DFT results

a shorted capacitor of tetragonal (P4mm) KNbO3 (001) between Pd(001) electrodes (17 cation planes thick, ending in KO, fcc Pd strained to fit the film, abrupt single-domain model, at the interface that the polarization points toward) was studied in r²SCAN+rVV10 (remark: not checked against measurements), where its N_contacts/A for O(film)–Pd(electrode) equals 6.3 per nm², its minimum distance between O in the film and Pd in the electrode equals 2.18 Å, its average O(film)–Pd(electrode) contact distance equals 2.18 Å, its N_contacts/A for K(film)–Pd(electrode) equals 31.7 per nm², its minimum distance between K in the film and Pd in the electrode equals 2.74 Å and its average K(film)–Pd(electrode) contact distance equals 3.47 Å.